At the GGA-PBEsol level, substitutional scandium on the hafnium site in a monoclinic HfO₂(010) capacitor with two Mo(110) electrodes and 5.6 extra oxygen atoms per square nanometer (in the m-HfO₂ dielectric, 3.2 Å from the terminating plane of the electrode at interface 1, first shell of 7 O, density per area 9.4×10¹³ cm⁻²) (remark: one site in one model) shows a Bader charge transfer from defect to electrode, in electrons gained by the electrode of -0.33 and a Bader effective charge of the Sc atom (negative = electrons gained) of 2.03 e.

At the HSE06 ΔSCF level, a C atom (bonded to 1 H at 1.11 Å and 3 Si at 1.84 to 1.88 Å; bonded to the added H; 1.1 Å into the 4H-SiC from the interface at the C face (000-1) of 4H-SiC) at interstitial H (charge -1; 2.1 Å into the 4H-SiC from the interface at the C face (000-1) of 4H-SiC) in a stack of nitrided SiO2 on the polar faces of 4H-SiC (remark: atoms' shifts narrowly missed their lab check; one small model of the interface) shows a C 1s XPS peak shift toward higher binding energy relative to the mean line inside defect-free 4H-SiC of -0.54 eV.

At the transition-state theory with Eckart tunneling on CCSD(T)//ωB97X-D3(BJ) level, the gas-phase protolysis Si(CH3)2(N(CH3)2)(NH2) + NH3 → Si(CH3)(N(CH3)2)(NH2)2 + CH4 (remark: the same calculation in ωB97M-V missed its lab check on rates) shows a log10 rate constant (cm3 molecule-1 s-1, 100 °C, high-P limit) of -42.7, a log10 rate constant (cm3 molecule-1 s-1, 200 °C, high-P limit) of -36.7, a log10 rate constant (cm3 molecule-1 s-1, 300 °C, high-P limit) of -32.8 and a log10 rate constant (cm3 molecule-1 s-1, 400 °C, high-P limit) of -30.0.

At the harmonic transition-state theory on rev-vdW-DF2 level, the reaction Si2H6* → 2 SiH3* on Co/Si-terminated CoSi(100) precovered with 13.7 Si per nm² (slab cell with a surface area of 1.17 nm²) (remark: this method missed its lab check on clean surfaces' barriers) shows a log10 kf(200 °C) in s⁻¹ of 1.7, a log10 kf(300 °C) in s⁻¹ of 3.4, a log10 kf(400 °C) in s⁻¹ of 4.7, a log10 of the backward rate constant in site⁻¹ s⁻¹ at 300 °C and unit coverages of -7.2 and a base-10 logarithm of the reactive sticking coefficient at 300 °C of -8.3.

According to optB88-vdW//rev-vdW-DF2, the dissociation of adsorbed RhF₆ into adsorbed RhF₅ and F on O-precovered Rh(111) (9.9 O atoms per nm²) (slab cell with a surface area of 1.01 nm²) (remark: the same calculation in rev-vdW-DF2 missed its lab check on clean surfaces' barriers; the layer rearranges into a higher form than its reference, and a lower one may exist; the barrier may be too high, as the path starts above the reactants' lowest state; the search may have missed a lower arrangement of the layer; no saddle was found on the path) has an energy barrier of the proposed pathway from the adsorbed reactant of 1.38 eV.

At the r²SCAN level, an O atom (bonded to 1 In and 2 Ga; 3.25 Å from the defect) at an O vacancy (charge 0; the missing O was bonded to 1 In, 1 Ga and 2 Zn; nearest metals Zn at 1.6 Å, Zn at 1.7 Å, In at 2.2 Å, Ga at 2.4 Å and Zn at 2.8 Å) in amorphous mixed oxide of indium, gallium and zinc in the atomic proportions 1:3:6 (remark: not checked against measurements; a learned potential made the glass; with the core hole its sign may differ) shows an initial-state O 1s core-level shift (CLS) from the mean O binding energy in the defect-free film of 0.26 eV and an O 1s binding energy shift without final-state effects, relative to the same atom in the absence of the defect of 0.03 eV.

At the PBE0-D3(BJ)/SMD//B3LYP-D4 with no outer waters level, the complexation of aqueous [ReO₃(OH)(H₂O)] by C₂H₅NO₂ to form [ReO₃(C₂H₄NO₂)(H₂O)] with loss of H₂O (ligand, in any protonation state: glycinate) (remark: not checked against measurements, and ωB97M-V/SMD's mean absolute error on binding constants is 9.3 log units) shows a common logarithm of the reaction equilibrium constant at 25 °C of 3.8.

At the TASK on r²SCAN geometries level, Zn2SnO4 (P4122) with Ta on 12.5% of the Zn sites (3.1×10²¹ cm⁻³) (periodic array of neutral dopants, site beside 6 O, at the undoped r2SCAN lattice, site symmetry 1, no spin-orbit coupling) (remark: not checked against measurements; its carriers are neither clearly free nor bound) shows a calculated mean energy of the lowest majority-spin impurity band in the gap above the valence band edge of 0.23 eV, a calculated bottom of the lowest majority-spin impurity band in the gap, above the valence band edge of 0.10 eV, a calculated majority-spin lowest impurity band in the gap, top above the valence band maximum of 0.35 eV, an occupancy of the lowest majority-spin impurity band in the band gap of 100 %, a localization on Ta of the lowest majority-spin impurity band in the gap of 1 % and a fraction on the neighbours of Ta of the lowest majority-spin impurity band in the gap of 9 %.